Within rev-vdW-DF2, Al(CH3) on Al/Sc-terminated Al3Sc(111) with 9.5 preadsorbed C atoms/nm² (A = 1.16 nm²) (remark: the surface itself rearranges; the layer rearranges into a higher form than its reference, and a lower one may exist; the layer has a lower arrangement that the search missed; may include a further rebuilding of the surface) is found to have a nearest-neighbour distance from adsorbate Al to surface Al of 2.65 angstrom, an Al–C bond length in the adsorbate of 1.96 angstrom and a C–H bond length in the adsorbate of 1.10 angstrom.
Al(CH3)3 adsorbed on Al-terminated θ-CuAl2(001) precovered with 1.6 hfac per nm² (1.83 nm² cell, hfac: hexafluoroacetylacetonate) was studied in rev-vdW-DF2 (remark: the surface itself rearranges), where its nearest-neighbour distance from adsorbate Al to surface Al equals 2.71 angstrom, its shortest C-Al distance (adsorbate C, surface Al) equals 2.20 angstrom and its d_max(Al-C) within the adsorbate equals 2.18 angstrom.